According to HSE06 ΔSCF on r²SCAN+rVV10 geometries, a surface Al atom (bonded to F and 4 O, and to N of the adsorbate; 1.7 Å below the adsorbate-free surface's top heavy atom) beside intact adsorbed N2H4 on amorphous Al2O3 with 7.2 F per nm² (coverage 0.90 per nm²) (remark: its lab check passed, but had no case like this; one small patch, and a learned potential made the glass; the surface is metastable, as it has a lower form; its calibration, in a metal, may not carry over) has an Al 2p3/2 core ionization energy (relative to the vacuum level of the surface with no adsorbate, calibrated using one experimental peak) of 81.68 eV.

At the r²SCAN ΔSCF on r²SCAN+rVV10 geometries level, a surface Al atom (bonded to 6 Ru and 3 Al, and to Ti of the adsorbate; level with the adsorbate-free surface's top heavy atom) beside intact adsorbed Ti(NMe2)4 on pristine RuAl(110) (adsorbed at an areal density of 1.00/nm²) (remark: its lab check passed, but had no case like this; its calibration, in a metal, may not carry over) shows an Al 2p3/2 binding energy (referenced to the Fermi level, calibrated to one measured line) of 71.93 eV.